DFT results

r²SCAN predicts that Ag<sub>2</sub>BrI in P4/mmm has a calculated lowest direct bandgap of 2.950 eV.
AM05 predicts that Bi<sub>2</sub>RuFeO<sub>6</sub> in R-3m (remark: doubtful: it includes the strain energy of another functional's geometry) has a formation energy from the elements of -1.09 eV per atom.